First-principles data

According to r2SCAN, LaPt4Si [Cmcm, #63] has a small-sphere absorption in water over the 400–700 nm range of 14 μm²/μm³ and a small-sphere absorption in water over the 700–1350 nm range of 4.6 μm²/μm³. According to r2SCAN, ScRu6P4 [P-6m2, #187] has a small-sphere absorption in water over the 400–700 nm range of 11 μm²/μm³ and a small-sphere absorption in water over the 700–1350 nm range of 3.9 μm²/μm³. According to r2SCAN, Sc2TiRu2 [Cmmm, #65] has a small-sphere absorption in water over the 400–700 nm range of 9.8 μm²/μm³ and a small-sphere absorption in water over the 700–1350 nm range of 4.8 μm²/μm³. At the r2SCAN level, Sc4SnGeC [Cmcm, #63] shows a small-sphere absorption in water over the 400–700 nm range of 14 μm²/μm³ and a small-sphere absorption in water over the 700–1350 nm range of 3.9 μm²/μm³. At the r2SCAN level, Rh2Ir3Pt2 [Cmmm, #65] shows a small-sphere absorption in water over the 400–700 nm range of 7.0 μm²/μm³ and a small-sphere absorption in water over the 700–1350 nm range of 1.6 μm²/μm³. According to r2SCAN, HfTi2AuC [P4/mmm, #123] has a small-sphere absorption in water over the 400–700 nm range of 13 μm²/μm³ and a small-sphere absorption in water over the 700–1350 nm range of 4.2 μm²/μm³. At the r2SCAN level, Zn5Ga2Al2 [Imma, #74] shows a small-sphere absorption in water over the 400–700 nm range of 4.1 μm²/μm³ and a small-sphere absorption in water over the 700–1350 nm range of 1.4 μm²/μm³. At the r2SCAN level, Ti4CAs2P [P-3m1, #164] shows a small-sphere absorption in water over the 400–700 nm range of 14 μm²/μm³ and a small-sphere absorption in water over the 700–1350 nm range of 5.0 μm²/μm³. According to r2SCAN, ZrPtAl [P-62m, #189] has a small-sphere absorption in water over the 400–700 nm range of 14 μm²/μm³ and a small-sphere absorption in water over the 700–1350 nm range of 4.7 μm²/μm³. According to r2SCAN, BaSi3 [P63/mmc, #194] has a small-sphere absorption in water over the 400–700 nm range of 9.6 μm²/μm³ and a small-sphere absorption in water over the 700–1350 nm range of 3.3 μm²/μm³. According to r2SCAN+rVV10, BiSb2 [C2/m, #12] has a small-sphere absorption in water over the 400–700 nm range of 7.1 μm²/μm³ and a small-sphere absorption in water over the 700–1350 nm range of 1.8 μm²/μm³. According to r2SCAN, AuBiAs [P3m1, #156] has a small-sphere absorption in water over the 400–700 nm range of 5.8 μm²/μm³ and a small-sphere absorption in water over the 700–1350 nm range of 1.5 μm²/μm³. At the r2SCAN level, CaAuCdIn [Cmc21, #36] shows a small-sphere absorption in water over the 400–700 nm range of 14 μm²/μm³ and a small-sphere absorption in water over the 700–1350 nm range of 5.5 μm²/μm³. At the r2SCAN level, YZr2Ni [P4mm, #99] shows a small-sphere absorption in water over the 400–700 nm range of 17 μm²/μm³ and a small-sphere absorption in water over the 700–1350 nm range of 3.9 μm²/μm³. According to r2SCAN, MoNi2Si3 [Pmc21] has a small-sphere absorption in water over the 400–700 nm range of 10 μm²/μm³ and a small-sphere absorption in water over the 700–1350 nm range of 5.1 μm²/μm³. According to r2SCAN, In2AsSe [R-3m] has a small-sphere absorption in water over the 400–700 nm range of 7.8 μm²/μm³ and a small-sphere absorption in water over the 700–1350 nm range of 14 μm²/μm³. At the r2SCAN level, Pt6InAs [P4/mmm, #123] shows a small-sphere absorption in water over the 400–700 nm range of 8.8 μm²/μm³ and a small-sphere absorption in water over the 700–1350 nm range of 2.4 μm²/μm³. According to r2SCAN, Sr3Ni2Sn3 [C2/m, #12] has a small-sphere absorption in water over the 400–700 nm range of 28 μm²/μm³ and a small-sphere absorption in water over the 700–1350 nm range of 7.2 μm²/μm³. At the r2SCAN level, LaMg2Ni2 [C2/m] shows a small-sphere absorption in water over the 400–700 nm range of 19 μm²/μm³ and a small-sphere absorption in water over the 700–1350 nm range of 5.4 μm²/μm³. According to r2SCAN, Mg8Rh2Pd [C2/m] has a small-sphere absorption in water over the 400–700 nm range of 20 μm²/μm³ and a small-sphere absorption in water over the 700–1350 nm range of 5.4 μm²/μm³. At the r2SCAN level, AgAu4Zn8 [Pmm2, #25] shows a small-sphere absorption in water over the 400–700 nm range of 14 μm²/μm³ and a small-sphere absorption in water over the 700–1350 nm range of 2.6 μm²/μm³. At the r2SCAN level, Y2Ir2Si2C [C2/m, #12] shows a small-sphere absorption in water over the 400–700 nm range of 13 μm²/μm³ and a small-sphere absorption in water over the 700–1350 nm range of 6.4 μm²/μm³. At the r2SCAN level, beta-Nb2C [P-31m] shows a small-sphere absorption in water over the 400–700 nm range of 12 μm²/μm³ and a small-sphere absorption in water over the 700–1350 nm range of 4.7 μm²/μm³. According to r2SCAN, Ni21B6Sb2 [Fm-3m] has a small-sphere absorption in water over the 400–700 nm range of 17 μm²/μm³ and a small-sphere absorption in water over the 700–1350 nm range of 5.6 μm²/μm³. According to r2SCAN, Ti8ON4 [P-4m2, #115] has a small-sphere absorption in water over the 400–700 nm range of 18 μm²/μm³ and a small-sphere absorption in water over the 700–1350 nm range of 4.7 μm²/μm³. At the r2SCAN level, Pd6AgZn2 [Fmmm] shows a small-sphere absorption in water over the 400–700 nm range of 21 μm²/μm³ and a small-sphere absorption in water over the 700–1350 nm range of 5.4 μm²/μm³. At the r2SCAN+rVV10 level, SrGaSb [Pnma, #62] shows a small-sphere absorption in water over the 400–700 nm range of 12 μm²/μm³ and a small-sphere absorption in water over the 700–1350 nm range of 4.8 μm²/μm³. According to r2SCAN, GdCoC [P42/mmc] has a small-sphere absorption in water over the 400–700 nm range of 17 μm²/μm³ and a small-sphere absorption in water over the 700–1350 nm range of 4.9 μm²/μm³. At the r2SCAN level, TbCoSi [P4/nmm, #129] shows a small-sphere absorption in water over the 400–700 nm range of 18 μm²/μm³ and a small-sphere absorption in water over the 700–1350 nm range of 6.8 μm²/μm³. At the r2SCAN level, Sc2N [R-3m, #166] shows a small-sphere absorption in water over the 400–700 nm range of 27 μm²/μm³ and a small-sphere absorption in water over the 700–1350 nm range of 7.9 μm²/μm³. According to r2SCAN, Ag3In5 [P63/mcm, #193] has a small-sphere absorption in water over the 400–700 nm range of 6.3 μm²/μm³ and a small-sphere absorption in water over the 700–1350 nm range of 1.4 μm²/μm³. According to r2SCAN, SmZnSn [P63/mmc, #194] has a small-sphere absorption in water over the 400–700 nm range of 13 μm²/μm³ and a small-sphere absorption in water over the 700–1350 nm range of 3.1 μm²/μm³.